When BaCd2CSe (P3m1) is calculated with PET-MAD-S 1.6+D3(BJ) (machine-learned potential), the mean atomic volume is 23 Å^3/atom.
We ran rSCAN on CuHgO2 (P3m1) and found that its density of states within about 0.2 eV of the Fermi energy is 0.743 states/eV per atom and its ⟨vF⟩ is 2.037 10⁵ m/s.
We ran DFT (PBEsol) on PbCuSe2 (P4/mmm) and found that its formation energy is -0.1 eV per atom.
We ran PET-OMat-S (machine-learned potential) on Co6PdNi (Pm) and found that its Voigt–Reuss–Hill shear modulus is 91.03 GPa, its Hill-averaged Young's modulus is 230.8 GPa, its νH is 0.268, its speed of sound (longitudinal, polycrystalline) is 5.534 km/s, its transverse acoustic velocity vT in polycrystalline form is 3.117 km/s and its Debye temperature ΘD from the average sound velocity is 457.5 K.
We ran DFT (PBE) on Pb4S3Se (R-3m) (-0.8% [0001] uniaxial strain) and found that its mean transverse strain ε_trans is 0.267 %.
We ran rigid-ion Morse (force field) on Mg3ZnO4 (P4/mmm) (under 2.5 GPa pressure) and found that its frequency of the lowest Γ-point optical mode (negative values denote imaginary frequencies) is 147.9 1/cm.
When CuSn2ZnO4 (P4mm) is calculated with r2SCAN+rVV10, the density of states within about 0.2 eV of the Fermi energy is 0.267 states/eV per atom.
When BaCdAsF (P4/nmm) is calculated with RPBE, the mean atomic volume is 25 Å^3/atom.
When FeIrMn2 (Fm-3m) (+1% uniaxial strain along [001], other dimensions held) is calculated with DFT (PBE), the density of states within about 0.2 eV of the Fermi energy is 0.884 states/eV per atom, the ⟨vF⟩ is 3.181 10⁵ m/s, the spin polarization P close to the Fermi level is 81.64 %, the largest on-site spin moment is 2.689 μB, the elastic strain energy is 0.932 meV/atom and the uniaxial stress (+ tensile, − compressive) is 2.571 GPa.
We ran DFT (PBE) on Pd4GeSi3 (R3) (in the Ni4GeSi3 lattice) and found that its ⟨dNN⟩ is 2.425 angstrom and its mean distance d_avg of the 13 nearest atoms from the Pd site is 2.625 angstrom.
When ZnAl2GeN4 (Pm) (in the ZnAl2SnN4 lattice) is calculated with DFT (PBEsol), the calculated band gap Eg is 1.1 eV.
When SrAg4CdO4 (C2) is calculated with DFT (PBE), the formation energy is -0.8 eV per atom.
We ran DFT (PBEsol) on LuTiGe (P4/nmm) and found that its density of states within about 0.2 eV of the Fermi energy is 0.854 states/eV per atom.
When TaSbS5 (I4mm) is calculated with DFT (r2SCAN), the formation energy is -0.2 eV per atom.
We ran DFT (LDA) on HgMgSeTe (R3m) (+6.75% shear, axes [11-20] and [0001]) and found that its elastic strain energy is 4.145 meV/atom and its τ_shear is 0.664 GPa.
We ran MACE-MPA-0+D3(BJ) (machine-learned potential) on SnO2 (I-42d) and found that its formation energy is -1.5 eV per atom. In the lab, SnO2 (P42/mnm) shows a formation enthalpy of -138.1 kcal/mol (291 K).